At the PBE0-D3(BJ)/SMD//B3LYP-D4 level, aqueous Ti–N bond cleavage by HF and H₃O⁺ in the Ti(OH)₃-NHTi(OH)₃ cluster model of an oxidized titanium nitride surface (3 more waters included explicitly, 1 mol dm⁻³ etchant with its components already associated, metal first takes up the new ligand) (remark: this method missed its lab check; includes the metal's uptake of water; the metal may hold too few waters; forms with a further bridge, which can be much lower, were left out) shows a G_rel of the reactant complex (RC) at 25 °C, with the infinitely separated reactants set to zero of -47.4 kJ mol⁻¹, a G(TS1) − G(separated reactants) for Ti–F formation at 25 °C of -28.7 kJ mol⁻¹, a ΔG(INT) relative to isolated reactants (bond unbroken, new metal-bound group other than H₂O, T = 25 °C) of -73.0 kJ mol⁻¹, a G_rel(TS2) at 25 °C (Ti–N bond rupture, isolated reactants = 0) of -54.3 kJ mol⁻¹ and a ΔGPC relative to isolated reactants (T = 25 °C) of -135.3 kJ mol⁻¹. According to PBE0-D3(BJ)/SMD//B3LYP-D4, acid hydrolysis of the Si–N bond in the silicon nitride cluster model Si(NH₂)₃-N(SiH₃)₂ by H₃O⁺ in aqueous solution (explicit solvation by 3 further H2O, 1 mol dm⁻³ etchant, by an associative mechanism) (remark: this method missed its lab check) has a G_rel of the reactant complex (RC) at 25 °C, with the infinitely separated reactants set to zero of -26.7 kJ mol⁻¹, a G(TS1) − G(separated reactants) for Si–O formation at 25 °C of -3.9 kJ mol⁻¹, a ΔG for forming the first intermediate, an adduct, from the separate reactants at 25 °C of -22.3 kJ mol⁻¹, a Gibbs energy ΔG at 25 °C of transition state 2 (3 hydrogen transfers) referenced to infinitely separated reactants of -5.7 kJ mol⁻¹, a Gibbs free energy of the second intermediate (adduct) relative to the separated reactants at 25 °C of -78.2 kJ mol⁻¹ and a free energy of TS3 with respect to the isolated reactants at 25 °C for Si–O bond formation with 2 hydrogen transfers of -13.8 kJ mol⁻¹. According to ωB97M-V/SMD//B3LYP-D4, the aqueous cleavage of the Si-Si bond of Si(SiH3)(CH3)(OH)-SiH3 (a cluster model of silicon with carbon) by OH⁻ (explicit solvation by 3 further H2O, 1 mol dm⁻³ etchant, by an associative mechanism) (remark: this method missed its lab check) has a G_rel of the reactant complex (RC) at 25 °C, with the infinitely separated reactants set to zero of -8.5 kJ mol⁻¹, a free energy of TS1 (Si–O formation with H transfer) relative to the isolated reactants at 25 °C of 42.5 kJ mol⁻¹, a ΔG for forming the first intermediate, an adduct, from the separate reactants at 25 °C of 29.9 kJ mol⁻¹, a ΔG(separated reactants → TS2) for Si–Si bond cleavage at 25 °C of 44.3 kJ mol⁻¹, a Gibbs free energy of the second intermediate (bond cleaved, new group on the central atom) relative to the separated reactants at 25 °C of -11.7 kJ mol⁻¹ and a TS3 free energy referenced to the free reactants (H transfer, 25 °C) of -3.9 kJ mol⁻¹. According to PBE0-D3(BJ)/SMD//B3LYP-D4, the aqueous cleavage of the Sn-O bond of Sn(OH)3-OZn(OH)(H2O)2 (a cluster model of an oxide of In, Ga, Zn or Sn, such as IGZO or ITO) by H3PO4 (1 M etchant, 3 more waters treated explicitly, bond from the metal to the incoming group forms first) (remark: this method missed its lab check; includes the metal's uptake of water; the metal may hold too few waters; forms with a further bridge, which can be much lower, were left out) has a G_rel of the reactant complex (RC) at 25 °C, with the infinitely separated reactants set to zero of -112.8 kJ mol⁻¹, a ΔG of the first intermediate (bond unbroken, new non-aqua ligand on the metal) vs. separated reactants at 25 °C of -135.7 kJ mol⁻¹, a ΔG of the second intermediate vs. separated reactants (bond intact, new ligand other than H2O on the metal, 25 °C) of -110.0 kJ mol⁻¹, a TS3 free energy vs. free reactants (Sn-O bond rupture, 25 °C) of -94.1 kJ mol⁻¹ and a ΔGPC relative to isolated reactants (T = 25 °C) of -106.1 kJ mol⁻¹. At the PBE0-D3(BJ)/SMD//B3LYP-D4 level, the aqueous cleavage of the P-O bond of [PH(O)(OH)-OPH(O)2]⁻ by water (3 further explicit waters, in pure water, direct path with no adduct) (remark: this method missed its lab check) shows a G_rel of the reactant complex (RC) at 25 °C, with the infinitely separated reactants set to zero of -14.2 kJ mol⁻¹, a Gibbs energy of the transition state relative to the separated reactants (P-O forms, P-O breaks and H transfer, 25 °C) of 88.2 kJ/mol and a ΔGPC relative to isolated reactants (T = 25 °C) of -40.0 kJ mol⁻¹. At the LC-ωPBE-D3(BJ)/SMD//B3LYP-D4 level, Si-N bond breaking by OH⁻(aq) in SiCN modeled as a Si(NH₂)₃-NHSi(CH₃)₃ cluster (explicit solvation by 3 further H2O, 1 mol dm⁻³ etchant, by an associative mechanism) (remark: this method missed its lab check) shows a G_rel of the reactant complex (RC) at 25 °C, with the infinitely separated reactants set to zero of 29.8 kJ mol⁻¹, a G(TS1) − G(separated reactants) for Si–O formation at 25 °C of 77.8 kJ mol⁻¹, a ΔG for forming the first intermediate, an adduct, from the separate reactants at 25 °C of 51.1 kJ mol⁻¹, a Gibbs free energy change from the isolated reactants to the second transition state (hydrogen transfer) at 25 °C of 68.5 kJ mol⁻¹, a Gibbs free energy of the second intermediate (adduct) relative to the separated reactants at 25 °C of 51.1 kJ mol⁻¹ and a ΔGPC relative to isolated reactants (T = 25 °C) of -7.2 kJ mol⁻¹. According to r²SCAN-D4/SMD//B3LYP-D4, the aqueous cleavage of the Si-H bond of SiH(SiH3)2-H (a cluster model of silicon) by HF with H3O⁺ (1 M pre-complexed etchant, +3 explicit H2O, direct reaction, no adduct formed) (remark: this method missed its lab check) has a G_rel of the reactant complex (RC) at 25 °C, with the infinitely separated reactants set to zero of 31.4 kJ mol⁻¹, a free energy barrier measured from the isolated reactants at 25 °C for forming Si–F and breaking Si–H with 3 H transfers of 91.4 kJ mol⁻¹ and a ΔGPC relative to isolated reactants (T = 25 °C) of -22.9 kJ mol⁻¹. According to r²SCAN-D4/SMD//B3LYP-D4, solution-phase Si–Br scission by H₃PO₄ (halogen-etched silicon model cluster Si(SiH₃)₃–Br, water as solvent) (explicit solvation by 3 further H2O, 1 mol dm⁻³ etchant, by an associative mechanism) (remark: this method missed its lab check) has a G_rel of the reactant complex (RC) at 25 °C, with the infinitely separated reactants set to zero of 30.6 kJ mol⁻¹, a G(TS1) − G(separated reactants) for Si–O formation at 25 °C of 33.2 kJ mol⁻¹, a ΔGIM relative to the sum of the isolated reactants (adduct intermediate, T = 25 °C) of 23.3 kJ mol⁻¹ and a ΔGPC relative to isolated reactants (T = 25 °C) of -14.0 kJ mol⁻¹. According to LC-ωPBE-D3(BJ)/SMD//B3LYP-D4, the aqueous cleavage of the Si-O bond of Si(OH)-O at a bridgehead of the cage Si(OSiH2O)3SiH (a cluster model of SiO2) by HF (explicit solvation by 3 further H2O, 1 mol dm⁻³ etchant, by an associative mechanism) (remark: this method missed its lab check) has a G_rel of the reactant complex (RC) at 25 °C, with the infinitely separated reactants set to zero of 27.9 kJ mol⁻¹, a free energy of TS1 (Si–F formation with H transfer) relative to the isolated reactants at 25 °C of 58.8 kJ mol⁻¹, a ΔGIM relative to the sum of the isolated reactants (adduct intermediate, T = 25 °C) of 48.9 kJ mol⁻¹ and a ΔGPC relative to isolated reactants (T = 25 °C) of 5.2 kJ mol⁻¹. At the ωB97M-V/C-PCM//B3LYP-D4 level, Si–O bond hydrolysis of Si(OCH₂CH₃)₃-OCH₂CH₃ in water (3 additional explicit water molecules, pure water, associative mechanism) (remark: this method missed its lab check) shows a G_rel of the reactant complex (RC) at 25 °C, with the infinitely separated reactants set to zero of 19.3 kJ mol⁻¹, a G_rel of the 1st TS (Si–O formation with 3-fold H transfer, 25 °C, separated reactants as reference) of 109.9 kJ mol⁻¹, a ΔG for forming the first intermediate, an adduct, from the separate reactants at 25 °C of 56.5 kJ mol⁻¹, a Gibbs free energy of the second intermediate (adduct) relative to the separated reactants at 25 °C of 114.5 kJ mol⁻¹ and a ΔGPC relative to isolated reactants (T = 25 °C) of 8.2 kJ mol⁻¹. At the r²SCAN-D4/SMD//B3LYP-D4 level, the aqueous cleavage of the Si-O bond of Si(CH(CH3)2)(OH)2-OSiH3 (a cluster model of a low-k film or a silane's monolayer) by F⁻ (explicit solvation by 3 further H2O, 1 mol dm⁻³ etchant, by an associative mechanism) (remark: this method missed its lab check) shows a G_rel of the reactant complex (RC) at 25 °C, with the infinitely separated reactants set to zero of 11.5 kJ mol⁻¹, a G(TS1) − G(separated reactants) for Si–F formation at 25 °C of 49.7 kJ mol⁻¹, a ΔGIM relative to the sum of the isolated reactants (adduct intermediate, T = 25 °C) of 45.8 kJ mol⁻¹, a G_rel(TS2) at 25 °C (Si–O bond rupture, isolated reactants = 0) of 63.7 kJ mol⁻¹ and a ΔGPC relative to isolated reactants (T = 25 °C) of 22.3 kJ mol⁻¹. At the ωB97M-V/SMD//B3LYP-D4 level, the cleavage of the Si–N bond in the silicon nitride model cluster Si(NH₂)₂(OH)-NHSiH₃ by aqueous HF₂⁻ in the presence of NH₄⁺ (1 M pre-complexed etchant, +3 explicit H2O, associative route) (remark: this method missed its lab check) shows a G_rel of the reactant complex (RC) at 25 °C, with the infinitely separated reactants set to zero of 5.0 kJ mol⁻¹, a G(TS1) − G(separated reactants) for Si–F formation at 25 °C of 25.7 kJ mol⁻¹, a ΔG for forming the first intermediate, an adduct, from the separate reactants at 25 °C of -31.1 kJ mol⁻¹, a Gibbs free energy change from the isolated reactants to the second transition state (hydrogen transfer) at 25 °C of -17.2 kJ mol⁻¹, a Gibbs free energy of the second intermediate (adduct) relative to the separated reactants at 25 °C of -23.1 kJ mol⁻¹ and a Gibbs free energy of TS3 (Si-F bond formation) relative to the separated reactants at 25 °C of 5.1 kJ mol⁻¹.